Computed values

When Sc7Zr2 (No. 162) is calculated with r²SCAN, the CIELAB lightness L* is 77, the a* is -2, the CIE b* is 3 and the chroma (C*ab) is 3.

We ran r²SCAN on Zr4CuZn (No. 124) and found that its CIELAB lightness L* is 81, its a* is 0.00, its CIE b* is 4 and its chroma (C*ab) is 4.

When CaScPt2Ga4 (No. 38) is calculated with r²SCAN, the CIELAB lightness L* is 79, the a* is -1, the CIE b* is 2 and the chroma (C*ab) is 3.

When Sr2Ni3AuSb4 (P-4m2) is calculated with r²SCAN, the CIELAB lightness L* is 68, the a* is 4, the CIE b* is 1 and the chroma (C*ab) is 4.

We ran r²SCAN on ScNi5P (P4/mmm) and found that its CIELAB lightness L* is 81, its a* is 3, its CIE b* is 7 and its chroma (C*ab) is 7.

We ran r2SCAN+U on AgMnO3 (No. 204) and found that its CIELAB lightness L* is 61, its a* is -3, its CIE b* is -4 and its chroma (C*ab) is 5.

We ran r²SCAN on W2As3 (No. 11) and found that its CIELAB lightness L* is 73, its a* is 1, its CIE b* is 0.00 and its chroma (C*ab) is 1.

We ran r²SCAN on B2 PdBe and found that its CIELAB lightness L* is 78, its a* is 4, its CIE b* is 8 and its chroma (C*ab) is 9.

We ran r²SCAN on Heusler ScPd2Sn (No. 225) and found that its CIELAB lightness L* is 71, its a* is 10, its CIE b* is 11 and its chroma (C*ab) is 15.

We ran r²SCAN on Y6Mg23S (No. 225) and found that its CIELAB lightness L* is 86, its a* is 1, its CIE b* is -2 and its chroma (C*ab) is 3.

When Sc6Ni5Sn (No. 65) is calculated with r²SCAN, the CIELAB lightness L* is 68, the a* is 0.00, the CIE b* is -6 and the chroma (C*ab) is 6.

We ran r²SCAN on ordered Ba0.5Ca0.5Au (No. 123) and found that its CIELAB lightness L* is 63, its a* is 20, its CIE b* is 1 and its chroma (C*ab) is 20.

When TaCr4Al (No. 216) is calculated with r²SCAN, the CIELAB lightness L* is 84, the a* is -1, the CIE b* is 2 and the chroma (C*ab) is 2.

When LaRhGa6 (No. 123) is calculated with r²SCAN, the CIELAB lightness L* is 79, the a* is 3, the CIE b* is 2 and the chroma (C*ab) is 3.

We ran r²SCAN on BaNiAuP (P4/nmm) and found that its CIELAB lightness L* is 72, its a* is -1, its CIE b* is 4 and its chroma (C*ab) is 4.

We ran r²SCAN on Y8As4PS3 (No. 166) and found that its CIELAB lightness L* is 56, its a* is -1, its CIE b* is -9 and its chroma (C*ab) is 9.